{"formula": "amorphous mixed oxide of indium, gallium and zinc in the atomic proportions 1:3:6", "case": "O atom (bonded to 2 Ga and 1 Zn; 3.13 Å from the defect) at an O vacancy holding one H (charge -1; as H on metal; the missing O was bonded to 1 Ga and 3 Zn; nearest metals Zn at 1.7 Å, Ga at 1.8 Å, Zn at 2.1 Å, Zn at 2.1 Å and Ga at 3.4 Å)", "xc": "r²SCAN", "remark": "not checked against measurements; a learned potential made the glass; it may ionize in a larger cell; metals trap two of the electrons, and in HSE06 such forms are almost never as stable as charge +1; without the cell's charged background, about 0.2 eV higher per unit of positive charge; with the core hole its sign may differ", "initial-state O 1s core-level binding energy shift relative to the O average in the defect-free film [eV]": 0.14, "O 1s BE shift (initial state only, same atom, defective minus pristine) [eV]": -0.31}
{"formula": "amorphous mixed oxide of indium, gallium and zinc in the atomic proportions 1:2:1", "case": "O atom (bonded to 3 Ga; 2.77 Å from the defect) at an O vacancy (charge 0; the missing O was bonded to 2 Ga and 1 Zn; nearest metals Ga at 1.6 Å, Ga at 1.9 Å, Zn at 2.6 Å, Ga at 3.0 Å and Ga at 3.1 Å)", "xc": "r²SCAN", "remark": "not checked against measurements; a learned potential made the glass; with the core hole its sign may differ", "initial-state O 1s core-level binding energy shift relative to the O average in the defect-free film [eV]": 0.54, "O 1s BE shift (initial state only, same atom, defective minus pristine) [eV]": 0.27}
{"formula": "amorphous oxide of In and Zn in the atomic ratio 5:1", "case": "O atom (bonded to 2 In and 2 Zn; 3.39 Å from the defect) at interstitial H (charge +1; as a hydroxyl; nearest metals In at 2.4 Å, In at 2.6 Å, Zn at 2.8 Å, In at 2.8 Å and In at 2.8 Å)", "xc": "r²SCAN", "remark": "not checked against measurements; a learned potential made the glass; without the cell's charged background, about 0.2 eV higher per unit of positive charge; with the core hole its sign may differ", "initial-state O 1s core-level binding energy shift relative to the O average in the defect-free film [eV]": 0.62, "O 1s BE shift (initial state only, same atom, defective minus pristine) [eV]": 0.11}
{"formula": "amorphous oxide of In and Ga in the atomic ratio 1:5", "case": "O atom (bonded to 3 Ga; 3.88 Å from the defect) at interstitial H (charge +1; as a hydroxyl; nearest metals Ga at 2.2 Å, Ga at 2.5 Å, In at 2.6 Å, Ga at 2.8 Å and Ga at 3.0 Å)", "xc": "r²SCAN", "remark": "not checked against measurements; a learned potential made the glass; without the cell's charged background, about 0.2 eV higher per unit of positive charge; with the core hole its sign may differ", "initial-state O 1s core-level binding energy shift relative to the O average in the defect-free film [eV]": 0.20, "O 1s BE shift (initial state only, same atom, defective minus pristine) [eV]": 0.04}
{"formula": "amorphous oxide of In and Zn in the atomic ratio 2:1", "case": "O atom (neighbours Zn at 1.95 Å (which has 4 O), In at 2.10 Å (5 O), In at 2.16 Å (6 O), In at 2.28 Å (6 O)), defect-free, quenched sample 3", "xc": "r²SCAN", "remark": "not checked against measurements; a learned potential made the glass", "initial-state O 1s core-level binding energy shift relative to the O average in the defect-free film [eV]": 0.31}
{"formula": "amorphous oxide of Ga and Zn in the atomic ratio 2:1", "case": "O atom (bonded to 3 Ga and 1 Zn; 3.46 Å from the defect) at an O vacancy (charge 0; the missing O was bonded to 2 Ga and 2 Zn; nearest metals Ga at 1.6 Å, Ga at 1.8 Å, Zn at 2.5 Å, Zn at 2.6 Å and Zn at 2.8 Å)", "xc": "r²SCAN", "remark": "not checked against measurements; a learned potential made the glass; with the core hole its sign may differ", "initial-state O 1s core-level binding energy shift relative to the O average in the defect-free film [eV]": -0.38, "O 1s BE shift (initial state only, same atom, defective minus pristine) [eV]": -0.23}
{"formula": "amorphous oxide of Ga and Zn in the atomic ratio 1:1", "case": "O atom (bonded to 4 Zn; 2.69 Å from the defect) at interstitial H (charge -1; as H on metal; nearest metals Zn at 1.7 Å, Ga at 1.8 Å, Zn at 2.6 Å, Ga at 2.7 Å and Zn at 2.7 Å)", "xc": "r²SCAN", "remark": "not checked against measurements; a learned potential made the glass; usually not the lowest form at this charge; without the cell's charged background, about 0.2 eV higher per unit of positive charge; with the core hole its sign may differ", "initial-state O 1s core-level binding energy shift relative to the O average in the defect-free film [eV]": -0.63, "O 1s BE shift (initial state only, same atom, defective minus pristine) [eV]": -0.06}
{"formula": "amorphous In-Ga-Zn oxide (In:Ga:Zn = 1:1:2)", "case": "O atom (bonded to 2 In and 1 Zn; to 2 In and 2 Zn without the defect; 2.23 Å from the defect) at an O vacancy (charge +2; the missing O was bonded to 2 In and 1 Ga; nearest metals In at 2.3 Å, In at 2.3 Å, Ga at 3.2 Å, Ga at 3.3 Å and Ga at 3.3 Å)", "xc": "r²SCAN", "remark": "not checked against measurements; a learned potential made the glass; includes a lasting rearrangement of the glass; without the cell's charged background, about 0.2 eV higher per unit of positive charge; with the core hole its sign may differ", "initial-state O 1s core-level binding energy shift relative to the O average in the defect-free film [eV]": -0.05, "O 1s BE shift (initial state only, same atom, defective minus pristine) [eV]": 0.13}
{"formula": "amorphous mixed oxide of indium, gallium and zinc in the atomic proportions 10:1:1", "case": "O atom (bonded to 2 In and 1 Ga; 3.20 Å from the defect) at an O vacancy with one H 3.1 Å away (charge -1; as H on metal; the missing O was bonded to 4 In; the metals nearest to the vacant site are In at 1.7 Å, In at 1.9 Å, In at 2.2 Å, In at 3.1 Å and In at 3.7 Å)", "xc": "r²SCAN", "remark": "not checked against measurements; a learned potential made the glass; it may ionize in a larger cell; metals trap two of the electrons, and in HSE06 such forms are almost never as stable as charge +1; without the cell's charged background, about 0.2 eV higher per unit of positive charge; with the core hole its sign may differ", "initial-state O 1s core-level binding energy shift relative to the O average in the defect-free film [eV]": -0.14, "O 1s BE shift (initial state only, same atom, defective minus pristine) [eV]": -0.01}
{"formula": "am-Ga2O3", "case": "O atom (bonded to 3 Ga; 3.39 Å from the defect) at an O vacancy holding one H (charge -1; as H on metal; the missing O was bonded to 3 Ga; nearest metals Ga at 1.4 Å, Ga at 1.7 Å, Ga at 2.1 Å, Ga at 3.1 Å and Ga at 3.5 Å)", "xc": "r²SCAN", "remark": "not checked against measurements; a learned potential made the glass; metals trap two of the electrons; without the cell's charged background, about 0.2 eV higher per unit of positive charge; with the core hole its sign may differ", "initial-state O 1s core-level binding energy shift relative to the O average in the defect-free film [eV]": -0.81, "O 1s BE shift (initial state only, same atom, defective minus pristine) [eV]": -0.03}
{"formula": "amorphous mixed oxide of indium, gallium and zinc in the atomic proportions 5:1:3", "case": "O atom (bonded to 2 In, 1 Ga and 1 Zn; to 1 In, 1 Ga and 1 Zn without the defect; 2.57 Å from the defect) at interstitial H (charge -1; as H on metal; nearest metals In at 2.0 Å, In at 2.0 Å, Zn at 2.6 Å, Zn at 3.0 Å and Ga at 3.2 Å)", "xc": "r²SCAN", "remark": "not checked against measurements; a learned potential made the glass; usually not the lowest form at this charge; without the cell's charged background, about 0.2 eV higher per unit of positive charge; with the core hole its sign may differ", "initial-state O 1s core-level binding energy shift relative to the O average in the defect-free film [eV]": 0.32, "O 1s BE shift (initial state only, same atom, defective minus pristine) [eV]": -0.16}
{"formula": "amorphous mixed oxide of indium, gallium and zinc in the atomic proportions 3:2:1", "case": "interstitial H (charge -1; with two electrons trapped on metals)", "xc": "r²SCAN", "remark": "not checked against measurements; a learned potential made the glass; without the cell's charged background, about 0.2 eV higher per unit of positive charge; with the core hole its sign may differ; most sites may ionize in a larger cell; some sites aren't minima in HSE06; some sites include a lasting rearrangement of the glass; most sites are probably less stable than at charge +1", "initial-state O 1s core-level shift (CLS) in binding energy versus the same atoms in the pristine host, averaged first over non-OH O within a 4 Å radius of the defect and then over 32 defect sites [eV]": -0.06, "initial-state O 1s binding energy shift (averaged over non-hydroxyl O within 4 Å of the defect, relative to the same atoms in the defect-free structure, minimum of 32 sites) [eV]": -0.24, "initial-state chemical shift of the O 1s binding energy (average for O up to 4 Å from the defect, OH groups excluded, relative to their own defect-free values, upper end of the range over 32 sites) [eV]": 0.16}